First-principles data

Ge-H oxidation of Ge(GeH3)2F-H (Ge cluster model) by CH3COOOH(aq), 3 extra explicit H2O, [etchant] = 1 M, multistep oxidation pathway
functional: ωB97M-V/SMD//B3LYP-D4
remark: this method missed its lab check; B3LYP-D4 and ωB97M-V disagree, so the saddle may be misplaced; probably too high, as this functional overestimates saddles with a long O-O bond; ωB97M-V's barriers for Ge and SiGe are far above those from measured etch rates
gas-phase electronic energy component of the Gibbs free energy of activation at 25 °C: 73.5 kJ mol⁻¹
ΔΔG‡_solv (continuum model, 25 °C): 1.7 kJ mol⁻¹
zero-point correction to the Gibbs free energy barrier at 25 °C: -1.9 kJ mol⁻¹
thermal enthalpy contribution to the Gibbs free energy of activation at 25 °C: 2.7 kJ mol⁻¹
entropic contribution (−TΔS‡) to the Gibbs free energy of activation at 25 °C: 48.8 kJ mol⁻¹

the aqueous cleavage of the Si-Cl bond of SiCl(OH)2-Cl by HF2⁻, 3 further explicit waters, etchant at 1 mol/L, associative path
functional: ωB97M-V/SMD//B3LYP-D4
remark: this method missed its lab check
gas-phase electronic energy component of the Gibbs free energy of activation at 25 °C: -101.2 kJ mol⁻¹
ΔΔG‡_solv (continuum model, 25 °C): 66.7 kJ mol⁻¹
zero-point correction to the Gibbs free energy barrier at 25 °C: 11.3 kJ mol⁻¹
thermal enthalpy contribution to the Gibbs free energy of activation at 25 °C: -1.7 kJ mol⁻¹
entropic contribution (−TΔS‡) to the Gibbs free energy of activation at 25 °C: 56.3 kJ mol⁻¹

Ge(OGeH3)(OH)2–OGeH3 + H2O (aqueous Ge–O cleavage, GeO2 cluster model), in neat water with 3 additional explicit waters, associative route
functional: ωB97M-V/SMD//B3LYP-D4
remark: this method missed its lab check
gas-phase electronic energy component of the Gibbs free energy of activation at 25 °C: -20.6 kJ mol⁻¹
ΔΔG‡_solv (continuum model, 25 °C): 20.2 kJ mol⁻¹
zero-point correction to the Gibbs free energy barrier at 25 °C: 12.1 kJ mol⁻¹
thermal enthalpy contribution to the Gibbs free energy of activation at 25 °C: -5.9 kJ mol⁻¹
entropic contribution (−TΔS‡) to the Gibbs free energy of activation at 25 °C: 60.3 kJ mol⁻¹

the aqueous cleavage of the Si-Si bond of Si(SiH3)2F-SiH3 (a cluster model of silicon) by OH⁻, 3 further explicit waters, etchant at 1 mol/L, associative path
functional: ωB97M-V/SMD//B3LYP-D4
remark: this method missed its lab check; rough, as its top isn't a saddle
gas-phase electronic energy component of the Gibbs free energy of activation at 25 °C: 15.5 kJ mol⁻¹
ΔΔG‡_solv (continuum model, 25 °C): 14.0 kJ mol⁻¹
zero-point correction to the Gibbs free energy barrier at 25 °C: -4.9 kJ mol⁻¹
thermal enthalpy contribution to the Gibbs free energy of activation at 25 °C: -2.3 kJ mol⁻¹
entropic contribution (−TΔS‡) to the Gibbs free energy of activation at 25 °C: 4.0 kJ mol⁻¹

Si-Si bond cleavage in SiH(SiH3)2-SiH3 (a cluster model of silicon) by OH⁻ in aqueous solution, 3 additional explicit water molecules, 1 M etchant, associative mechanism
functional: ωB97M-V/SMD//B3LYP-D4
remark: this method missed its lab check
gas-phase electronic energy component of the Gibbs free energy of activation at 25 °C: -74.5 kJ mol⁻¹
ΔΔG‡_solv (continuum model, 25 °C): 75.9 kJ mol⁻¹
zero-point correction to the Gibbs free energy barrier at 25 °C: 9.3 kJ mol⁻¹
thermal enthalpy contribution to the Gibbs free energy of activation at 25 °C: -0.5 kJ mol⁻¹
entropic contribution (−TΔS‡) to the Gibbs free energy of activation at 25 °C: 53.6 kJ mol⁻¹

H2PO4⁻-mediated hydrolysis of the Si–O linkage in the SiO2 model compound Si(OSiH3)2(OH)-OSiH3 under aqueous conditions, 3 additional explicit water molecules, 1 M etchant, associative mechanism
functional: ωB97M-V/SMD//B3LYP-D4
remark: this method missed its lab check
gas-phase electronic energy component of the Gibbs free energy of activation at 25 °C: -51.8 kJ mol⁻¹
ΔΔG‡_solv (continuum model, 25 °C): 39.8 kJ mol⁻¹
zero-point correction to the Gibbs free energy barrier at 25 °C: 10.0 kJ mol⁻¹
thermal enthalpy contribution to the Gibbs free energy of activation at 25 °C: -2.2 kJ mol⁻¹
entropic contribution (−TΔS‡) to the Gibbs free energy of activation at 25 °C: 62.9 kJ mol⁻¹

reaction in which peracetic acid oxidizes the Si–Ge bond of the SiGe model cluster Si(SiH3)2(OH)–GeH3 in water, 3 extra explicit H2O, [etchant] = 1 M, multistep oxidation pathway
functional: ωB97M-V/SMD//B3LYP-D4
remark: this method missed its lab check; ωB97M-V's barriers for Ge and SiGe are far above those from measured etch rates
gas-phase electronic energy component of the Gibbs free energy of activation at 25 °C: 21.6 kJ mol⁻¹
ΔΔG‡_solv (continuum model, 25 °C): 3.3 kJ mol⁻¹
zero-point correction to the Gibbs free energy barrier at 25 °C: 3.8 kJ mol⁻¹
thermal enthalpy contribution to the Gibbs free energy of activation at 25 °C: -2.5 kJ mol⁻¹
entropic contribution (−TΔS‡) to the Gibbs free energy of activation at 25 °C: 61.8 kJ mol⁻¹

HF2⁻-mediated Ge–Si bond scission in the SiGe model cluster GeH(SiH3)F-SiH3 in water, 3 additional explicit water molecules, 1 M etchant, associative mechanism
functional: ωB97M-V/SMD//B3LYP-D4
remark: this method missed its lab check; rough, as its top isn't a saddle; ωB97M-V's barriers for Ge and SiGe are far above those from measured etch rates
gas-phase electronic energy component of the Gibbs free energy of activation at 25 °C: 73.3 kJ mol⁻¹
ΔΔG‡_solv (continuum model, 25 °C): 21.3 kJ mol⁻¹
zero-point correction to the Gibbs free energy barrier at 25 °C: -1.3 kJ mol⁻¹
thermal enthalpy contribution to the Gibbs free energy of activation at 25 °C: 3.1 kJ mol⁻¹
entropic contribution (−TΔS‡) to the Gibbs free energy of activation at 25 °C: 46.5 kJ mol⁻¹

wet-etch step in which aqueous OH⁻ and N(CH3)4⁺ together break the Si-O bond of the SiO2 model Si(OSiH3)2(OH)-OSiH3, 3 extra explicit H2O, [preassociated etchant] = 1 M, associative mechanism
functional: ωB97M-V/SMD//B3LYP-D4
remark: this method missed its lab check
gas-phase electronic energy component of the Gibbs free energy of activation at 25 °C: 103.1 kJ mol⁻¹
ΔΔG‡_solv (continuum model, 25 °C): -51.1 kJ mol⁻¹
zero-point correction to the Gibbs free energy barrier at 25 °C: 1.8 kJ mol⁻¹
thermal enthalpy contribution to the Gibbs free energy of activation at 25 °C: -6.5 kJ mol⁻¹
entropic contribution (−TΔS‡) to the Gibbs free energy of activation at 25 °C: 16.7 kJ mol⁻¹

the aqueous cleavage of the Si-H bond of SiH2F-H by water, 3 further explicit waters, in pure water, associative path
functional: ωB97M-V/SMD//B3LYP-D4
remark: this method missed its lab check
gas-phase electronic energy component of the Gibbs free energy of activation at 25 °C: 63.2 kJ mol⁻¹
ΔΔG‡_solv (continuum model, 25 °C): -20.9 kJ mol⁻¹
zero-point correction to the Gibbs free energy barrier at 25 °C: -3.4 kJ mol⁻¹
thermal enthalpy contribution to the Gibbs free energy of activation at 25 °C: -1.2 kJ mol⁻¹
entropic contribution (−TΔS‡) to the Gibbs free energy of activation at 25 °C: 35.9 kJ mol⁻¹

reaction in which peracetic acid oxidizes the Si–Ge bond of the SiGe model cluster SiH2(OH)–GeH3 in water, 3 extra explicit H2O, [etchant] = 1 M, multistep oxidation pathway
functional: ωB97M-V/SMD//B3LYP-D4
remark: this method missed its lab check; ωB97M-V's barriers for Ge and SiGe are far above those from measured etch rates
gas-phase electronic energy component of the Gibbs free energy of activation at 25 °C: 36.1 kJ mol⁻¹
ΔΔG‡_solv (continuum model, 25 °C): -9.1 kJ mol⁻¹
zero-point correction to the Gibbs free energy barrier at 25 °C: 4.3 kJ mol⁻¹
thermal enthalpy contribution to the Gibbs free energy of activation at 25 °C: 1.7 kJ mol⁻¹
entropic contribution (−TΔS‡) to the Gibbs free energy of activation at 25 °C: 48.1 kJ mol⁻¹

Hf–O scission reaction between HCl and a water-solvated hafnium silicate cluster (HfF3-OSi(OH)3), 1 M pre-complexed etchant, +3 explicit H2O, new metal-ligand bond forms first
functional: ωB97M-V/SMD//B3LYP-D4
remark: this method missed its lab check; the metal has fewer neighbors than in many solids, so may react far more easily than its film; the metal may hold too few waters; ωB97M-V's barriers on metals are below measured ones; forms with a further bridge, which can be much lower, were left out
gas-phase electronic energy component of the Gibbs free energy of activation at 25 °C: 78.4 kJ mol⁻¹
ΔΔG‡_solv (continuum model, 25 °C): -57.4 kJ mol⁻¹
zero-point correction to the Gibbs free energy barrier at 25 °C: 0.2 kJ mol⁻¹
thermal enthalpy contribution to the Gibbs free energy of activation at 25 °C: -1.5 kJ mol⁻¹
entropic contribution (−TΔS‡) to the Gibbs free energy of activation at 25 °C: 4.4 kJ mol⁻¹